DFT results

Q: What does PBE+D3(BJ) give for an ultrathin sheet of 4H-stannic sulfide (4L) (remark: doubtful)?
A: The CBM depth below vacuum is 5.33 eV.
In the lab, SnS2 (P-3m1) shows an electron affinity of 4.16 eV (single crystal, 300 K, slight surface contamination, possible band bending, XPS and IPES).

Q: What does PBE give for TiZr2SiO8 in C2/m?
A: The average volume per atom is 11.2 A^3/atom.

Q: What does r²SCAN give for the (010) surface of ZrRuSi2 in Pmc21 (14.1 Å film) (remark: doubtful: it includes the strain energy of another functional's geometry)?
A: The γ_surf is 2.62 J m-2.

Q: What does HSE06@PBE give for the (11-20) facet of ordered In0.5Ga0.5P in P3m1 (4.0-Å-thick slab)?
A: The VBM depth below vacuum is 6.14 eV.